Calculations on a surface Ta atom (bonded to 10 Ta, and to Br of the adsorbate; level with the adsorbate-free surface's top heavy atom; one of 3 alike) beside reacted HBr (split into Br (on Ta) and H (on Ta)) on clean Ta(110) (coverage 0.81 per nm²) with r²SCAN on r²SCAN+rVV10 geometries (remark: other products may be lower) yield a ground-state QTAIM charge of Ta of 0.08 e and a Bader atomic charge q(Ta) in the core-hole final state, hole charge counted of -0.61 e.

With r²SCAN on r²SCAN+rVV10 geometries, we obtain for a surface Ta atom (bonded to 5 N, and to N of the adsorbate; 0.6 Å below the adsorbate-free surface's top heavy atom; one of 2 alike) beside intact adsorbed SiH2(NEt2)2 on uncovered, distorted (100) face of TaN in its cubic phase (coverage 0.65 per nm²) (remark: the thin slab distorts; the surface is metastable, as it has a lower form) a ground-state QTAIM charge of Ta of 1.81 e and a Bader atomic charge q(Ta) in the core-hole final state, hole charge counted of 1.32 e.